{"compound": "YNi₂B₂C", "space_group": "#139", "method": "GGA-PBEsol", "density of states within about 0.4 eV of the Fermi level [states/eV per atom]": 0.390}
{"compound": "RhPt", "space_group": "R-3m", "method": "PBEsol+SOC", "density of states within about 0.4 eV of the Fermi level [states/eV per atom]": 1.486}
{"compound": "ordered Sn₀.₂₅Ge₀.₇₅", "space_group": "#160", "system": "Bi incorporated on the Ge sublattice (BiGe) (next to 1 Ge and 3 Sn), 1-in-21 replacement", "method": "r2SCAN meta-GGA", "density of states within about 0.4 eV of the Fermi level [states/eV per atom]": 0.132}
{"compound": "PtCu₂", "space_group": "#71", "system": "Ni incorporated on the Pt sublattice (NiPt), 11.1% Ni substitution", "method": "GGA-PBEsol", "density of states within about 0.4 eV of the Fermi level [states/eV per atom]": 0.533}
{"compound": "In₄Sb₃N", "space_group": "#215", "method": "DFT-LDA", "remark": "doubtful", "density of states within about 0.4 eV of the Fermi level [states/eV per atom]": 0.341}
{"compound": "SrCuP", "space_group": "P63/mmc", "system": "neutral Cu-on-P antisite, 24-atom cell", "method": "GGA-PBE", "remark": "doubtful", "density of states within about 0.4 eV of the Fermi level [states/eV per atom]": 0.242}
{"compound": "TaWS₄", "space_group": "#187", "method": "optB88-vdW", "density of states within about 0.4 eV of the Fermi level [states/eV per atom]": 0.353}
{"compound": "V2AlC MAX phase", "space_group": "P63/mmc", "method": "vdW-DF-cx", "density of states within about 0.4 eV of the Fermi level [states/eV per atom]": 0.546}
{"compound": "Ti₂V₂Si₃Ge", "space_group": "#42", "method": "GGA-PBE", "density of states within about 0.4 eV of the Fermi level [states/eV per atom]": 0.642}
{"compound": "Ge₃Si₂C", "space_group": "#156", "system": "neutral C monovacancy (VC), 24-atom simulation cell", "method": "LAK", "density of states within about 0.4 eV of the Fermi level [states/eV per atom]": 0.160}
{"compound": "Sc6NiTe2", "space_group": "P31m", "system": "Br substituting for Te, 1 in 6", "method": "r2SCAN meta-GGA", "density of states within about 0.4 eV of the Fermi level [states/eV per atom]": 0.950}
{"compound": "HfZrTiN₃", "space_group": "#5", "system": "C incorporated on the N sublattice (CN) (site 2 of 3), 1-in-15 replacement", "method": "GGA-PBE", "density of states within about 0.4 eV of the Fermi level [states/eV per atom]": 0.387}
{"compound": "Zr6CuBi2", "space_group": "P-62m", "system": "Hf substituting for Zr (11-fold site), 5.56% Hf", "method": "PW91", "density of states within about 0.4 eV of the Fermi level [states/eV per atom]": 0.819}
{"compound": "Ta₂Si", "space_group": "#140", "system": "neutral N interstitial (Nᵢ), 24-atom simulation cell", "method": "r2SCAN meta-GGA", "density of states within about 0.4 eV of the Fermi level [states/eV per atom]": 0.507}
{"compound": "Hf₂TiSe₆", "space_group": "#164", "system": "neutral Ti-on-Hf antisite (TiHf), 36-atom simulation cell", "method": "DFT-LDA", "remark": "doubtful", "density of states within about 0.4 eV of the Fermi level [states/eV per atom]": 0.239}
{"compound": "Ta₂Mo₂SSe₇", "space_group": "#156", "method": "DFT-LDA", "density of states within about 0.4 eV of the Fermi level [states/eV per atom]": 0.366}